At the DFT-PBEsol level, a neutral vacancy on the Ni sublattice (site 2 of 2) in monoclinic PdNiGeSi (Pm, #6) (32 atoms/cell) shows a mean outward displacement of first-shell atoms from the defect site of -0.052 angstrom and a largest atomic shift in the host crystal of 0.156 angstrom.

According to DFT-PBEsol, an In-on-Sn substitution in tetragonal SnSiGe2 (P-4m2, #115) (1 out of 8) has an a-axis lattice constant of 4.097 angstrom, a unit-cell edge length c of 5.876 angstrom, a mean distance between the dopant and its 4 nearest neighbours of 2.580 angstrom and a volume change per atom of -0.177 %.